Calculated properties

1. Mg2GeSiN4 in Pc: LDA mean electron effective mass 0.31 m_e
2. Cd2SeTe in P3m1, (11-20) surface, 6.8 Å film: r2SCAN computed smallest direct gap 2.027 eV
3. Ge7Si3 in Imm2, V_Ge^0 defect (site 2 of 4), 30-atom cell: PBEsol mean outward shift of the defect site's first shell of neighbours -0.562 Å, largest shift of a host atom 1.964 Å
4. lacunar spinel Mo4GaS8 in F-43m: vdW-DF (remark: doubtful) density of states within about 0.4 eV of the Fermi level 0.370 states/eV per atom, spin polarisation near the Fermi level -23.45 %
5. TaWTe3S, freestanding sheet: PBEsol (remark: doubtful) work function 5.02 eV
6. wurtzite MgTe, (10-10) facet, 4.0 Å film: PBE electron affinity 2.97 eV
7. tetragonal FeS, Sb_Fe defect, 1 in 16: rVV10 (remark: doubtful) lattice constant a 3.665 Å, lattice constant c 5.173 Å, mean distance from the doped site to its 4 nearest neighbours 2.598 Å, change in volume per atom 5.873 %
8. Bi2Sb2As2Se2Te7, P substituting for Se (6-fold site) in a sheet, 1 in 4: PET-OMat-S (machine-learned potential) substitution energy 1.18 eV